Simulation summary

| Compound | System | Method | Remark | Initial-state oxygen 1s core-electron binding energy minus its mean value in the film without defects [eV] | O 1s binding energy shift in the initial-state approximation, relative to the same atom without the defect [eV] |
|---|---|---|---|---|---|
| InGaZnO4 quenched into the amorphous state at 3 K ps⁻¹ | O atom (bonded to 2 In and 2 Ga; 3.28 Å from the defect) at an O vacancy (charge 0; the missing O was bonded to 1 In, 1 Ga and 1 Zn; nearest metals Ga at 1.5 Å, Zn at 1.8 Å, In at 1.8 Å, In at 3.4 Å and Zn at 3.4 Å) | r2SCAN | not checked against measurements; a learned potential made the glass; with the core hole its sign may differ | 0.16 | 0.06 |